Simulation summary

| crystal | case | functional | effective coordination number of Lu | mean bond length of Lu [Å] | effective coordination number of Hf | mean bond length of Hf [Å] | effective coordination number of O | mean bond length of O [Å] |
|---|---|---|---|---|---|---|---|---|
| vacancy-compensated Lu-doped HfO$_{2}$ (monoclinic, P21/c) with 6.25% Lu on cation sites and 1.56% vacancies on O sites | polar-phase (001) in-plane lattice, ε$_{∥}$ = -2%, this phase in its lowest-energy epitaxial orientation, single quasirandom Hf$_{30}$Lu$_{2}$O$_{63}$ supercell | r²SCAN+rVV10 | 6.2 | 2.180 | 6.6 | 2.106 | 3.4 | 2.109 |